| Crystal | System | Method | Remark | 0 K thermochemical threshold energy [eV] |
|---|---|---|---|---|
| gas-phase dissociative ionization e⁻ + BMe2(NiPr2) → BMe2⁺ + NiPr2 + 2 e⁻ | - | PBE0-D3(BJ)//ωB97X-D3(BJ) | not checked against measurements | 10.98 |
| gas-phase dissociative electron attachment e⁻ + AsMe2(SiMe3) → AsMe(SiMe3)⁻ + CH3 | - | CCSD(T)//ωB97X-D3(BJ) | not checked against measurements | 1.30 |
| gas-phase dissociative ionization e⁻ + TiCl4(NCMe) → TiCl3(NCMe) + Cl⁺ + 2 e⁻ | NCMe: acetonitrile | CCSD(T)//ωB97X-D3(BJ) | not checked against measurements; a large triples correction | 16.13 |
| gas-phase dissociative ionization e⁻ + W(CO)4(PMe3) → W(CO)4⁺ + PMe3 + 2 e⁻ | - | r2SCAN-D4//ωB97X-D3(BJ) | not checked against measurements | 10.60 |
| fragmentation of an isolated FeF(CO)$_{3}$ molecule into FeF(CO)$_{2}$⁻ and CO upon electron attachment | - | CCSD(T)//ωB97X-D3(BJ) | not checked against measurements; some of this molecule's thresholds have a large triples correction; a ground state's spin is unsure | -1.10 |
| the gas-phase dissociative electron attachment e⁻ + W(CO)4(py) → W(CO)3(py)⁻ + CO | py: pyridine | B2GP-PLYP-D3(BJ)//ωB97X-D3(BJ) | not checked against measurements | 0.24 |
| gas-phase dissociative ionization e⁻ + Te(NEtMe)2 → Te(NEtMe)⁺ + NEtMe + 2 e⁻ | - | PBE0-D3(BJ)//ωB97X-D3(BJ) | not checked against measurements; a ground state's spin is unsure | 8.99 |
| gas-phase dissociative ionization e⁻ + Y(NHMe)3 → Y(NHMe)2 + NHMe⁺ (rearranged) + 2 e⁻ | - | r2SCAN-D4//ωB97X-D3(BJ) | not checked against measurements | 9.76 |
| the gas-phase dissociative ionization e⁻ + S(NHMe)(NEtMe) → S(NHMe) + NEtMe⁺ (rearranged) + 2 e⁻ | - | B2GP-PLYP-D3(BJ)//ωB97X-D3(BJ) | not checked against measurements | 7.22 |
| the gas-phase dissociative ionization e⁻ + Te(NH2)(OtBu) → Te(OtBu) + NH2⁺ + 2 e⁻ | - | B2GP-PLYP-D3(BJ)//ωB97X-D3(BJ) | not checked against measurements | 13.43 |
| the gas-phase dissociative electron attachment e⁻ + ScCl3(PMe3) → ScCl3⁻ + PMe3 | - | PBE0-D3(BJ)//ωB97X-D3(BJ) | not checked against measurements | -0.20 |
| gas-phase ion-pair formation e⁻ + Si(NMe2)3(OiPr) → Si(NMe2)2(OiPr)⁻ + NMe2⁺ (rearranged) + e⁻ | - | ωB97M-V//ωB97X-D3(BJ) | not checked against measurements | 8.87 |